Simulation summary

## Sn3GeSi6 (R3m, no. 160), +1.12% shear strain between [0001] and [11-20]
r2SCAN+D3(BJ)-ATM results
remark: doubtful: the gap is so narrow that the bands may be crossed or inverted
calculated band gap: 0.09 eV

## Zn2AlIn3O8 (R-3m)
DFT (LDA) results
calculated band gap: 1.64 eV

## Nb3CrC4 (niobium chromium carbide) (Pm-3m, no. 221), +1% biaxial strain in the (001) plane
hybrid DFT (HSE06) results
calculated band gap: 0.00 eV

## Au2AgZn (P4/mmm), at 8 GPa
MS-B86bl results
calculated band gap: 0.00 eV

## antifluorite Li2O
GW (G0W0 from PBE) results
calculated band gap: 7.34 eV
expt.: band gap 8.0 eV (single crystal)

## ZnSr2Se2F2 (P-4m2, no. 115)
RS-DDH results
calculated band gap: 3.65 eV

## stannite-type ZnCu2GeS4
HISS results
calculated band gap: 2.37 eV
expt.: band gap 2.25 eV (stannite, 300 K, direct)

## LiSnAs (lithium tin arsenide) (P3m1, no. 156), on the lattice of LiSnP
HLE17 results
calculated band gap: 0.52 eV

## LaCoSi3 (lanthanum cobalt silicide) (Fmm2, no. 42)
PBEsol+DMFT results
calculated band gap: 0.00 eV

## PbTa2O6 (lead tantalum oxide) (C2/m, no. 12)
evGW0@r2SCAN results
calculated band gap: 4.90 eV

## ZnPbSeTe (R3m, no. 160), on the lattice of HgZnSeTe
DFT (r2SCAN) results
calculated band gap: 0.80 eV

## ZrCoPtZn intermetallic (F-43m, no. 216), on the lattice of ZrCoNiZn
DFT-PBEsol results
calculated band gap: 0.00 eV

## ScSbSe (P4/nmm, no. 129), +1.5% uniaxial strain along [001]
hybrid DFT (HSE06) results
calculated band gap: 0.00 eV

## Al2ZnSnN4 (Pm), on the lattice of Sc2ZnSnN4
hybrid DFT (HSE06) results
calculated band gap: 1.71 eV

## CaPdAu6 intermetallic (I4/mmm, no. 139)
hybrid DFT (HSE06) results
calculated band gap: 0.00 eV

## YPt2Ag3 intermetallic (Imm2, no. 44)
HISS results
calculated band gap: 0.00 eV